DFT results

In2Al2P3Bi (Pm) by MACE-MPA-0 (machine-learned potential) => lowest optical phonon frequency at Γ (imaginary shown as negative) 33.65 1/cm
WTiCSi (R3m) by MACE-MPA-0 (machine-learned potential) => lowest optical phonon frequency at Γ (imaginary shown as negative) 134.0 1/cm
PtTe2, sheet by PBEsol => lowest optical phonon frequency at Γ (imaginary shown as negative) 131.7 1/cm
CdZn2Al2O6 (R3m) by MACE-MPA-0+D3(BJ) (machine-learned potential) => lowest optical phonon frequency at Γ (imaginary shown as negative) 41.59 1/cm